Calculated properties

Q: What does LDA on r2SCAN+rVV10 geometries give for a shorted capacitor of polar (Pca21) Hf0.5Zr0.5O2 (001) between Ti-ended TiN(111) electrodes (8 cation planes thick, ordered alloy, rock-salt TiN strained to fit the film, abrupt single-domain model, polarization counted from cubic fluorite, with Ta in place of the metal of the electrode's first plane at its top interface) (remark: not checked against measurements; such voltages were far off in lab checks, mostly with the wrong sign)?
A: The built-in potential difference at zero D field (electron SBH, top minus bottom) is 0.42 V.

Q: What does HSE06-D3(BJ)//r2SCAN+rVV10 with a CCSD(T) cluster correction give for the reaction O-H* + InMe3 → O-InMe2* + CH4 (first ligand exchange) on dried amorphous SiO2, with strained, exposed Si and 1.4 free OH per nm² (1.45 nm² cell) (remark: r2SCAN+rVV10 missed its lab check on barriers; may bind too strongly, as part of the slab is held; one patch of a glass that a learned potential made)?
A: The E_act (adsorbed reactants → TS) is 0.67 eV and the overall ΔE‡ including the desorption step (greatest rise from any state to any that follows it) is 0.67 eV.

Q: What does HSE06-D3//r2SCAN+rVV10 give for Ti(OiPr)4 adsorbed on chlorinated monoclinic HfO2(-111), with 2.3 terminal Cl and 6.9 bridging Cl per nm² (coverage 0.57 per nm², intact) (remark: not checked against measurements)?
A: The binding energy to the surface (negative if bound) is -1.18 eV.

Task: estimate the transition-state theory on HSE06-D3(BJ)//r2SCAN+rVV10 with a ωB97M-V cluster correction result for the reaction N-H* + Ge(OEt)4 → N-Ge(OEt)3* + EtOH (first ligand exchange) on β-Si3N4(0001) with NH2 at 6.0 × 10¹⁴ cm⁻² and NH at 6.0 × 10¹⁴ cm⁻² (1.50 nm² cell) (remark: r2SCAN+rVV10 missed its lab check on barriers).
Answer: common logarithm of the rate coefficient in s⁻¹ for reaction from the adsorbed state at T = 100 °C 5.2, common logarithm of the rate coefficient in s⁻¹ for reaction from the adsorbed state at T = 200 °C 6.9, common logarithm of the rate coefficient in s⁻¹ for reaction from the adsorbed state at T = 300 °C 7.9 and common logarithm of the rate coefficient in s⁻¹ for reaction from the adsorbed state at T = 400 °C 8.7

Q: What does r2SCAN give for Ni substituting for Si at the (131) twin boundary in C54 TiSi2 (1.37 solute atoms per nm², with a the shortest axis and c the longest) (remark: not checked against measurements)?
A: The segregation energy at the most favorable site relative to the corresponding bulk TiSi2 site, negative if segregating is -1.24 eV.

Q: What does DD-PBE0 on HSE06 geometries give for the Sc–Ga complex (Sc_Zr–Ga_Zr) in monoclinic ZrO2 (space group P21/c) (charge -1, spin 1/2, about C1 symmetry, nucleus: O with 1 Ga at 1.92 Å and 2 Zr at 2.03 to 2.15 Å, 2.73 Å from the atom with the most spin) (remark: this charge is never the stable one)?
A: The ¹⁷O hyperfine coupling (A_xx + A_yy + A_zz)/3 is -3.64 MHz, the anisotropic ¹⁷O hyperfine coupling constant b (A∥ = a + 2b) is -3.91 MHz, the e²qQ/h for ¹⁷O is -2.27 MHz and the Voronoi atomic spin population ρ is 0.020 electrons.

Q: What does r2SCAN give for Te on Si's site at the perfect 60° dislocation in Si (space group Fd-3m) (Burgers vector 1/2⟨110⟩, line along ⟨110⟩, glide plane (111), core structure: glide set, with a 5/7 ring and its core atoms paired along the line, one defect per 15.4 Å of line)?
A: The shortest interatomic distance from Te in the bulk crystal (charge state +2) is 2.63 angstrom and the Löwdin charge of Te in the bulk, charge state +2 is 0.43 e.

Q: What does PBEsol at r2SCAN's lattice give for the vacancy–Be complex (V_N–Be_Al) in wurtzite AlN (charge 0, Cs symmetry, atom: the defect's Be, with 3 N as neighbours)?
A: The highest local vibrational mode (LVM) frequency with only this atom allowed to move is 672 1/cm.